DFT results

Q: What does MACE-MPA-0 (machine-learned potential) give for Nb2Cr (space group I4/mcm)?
A: The bulk elastic modulus is 174 GPa.

Task: estimate the PBEsol result for Na2TaBiO6 (space group R3).
Answer: bulk elastic modulus 129 GPa

Q: What does MACE-MPA-0 (machine-learned potential) give for Ni₅Mn (space group Cmmm, No. 65)?
A: The bulk elastic modulus is 184 GPa.

Q: What does PBEsol give for Bi₂Al₃AgTe₂ (space group P-4m2, No. 115)?
A: The bulk elastic modulus is 46 GPa.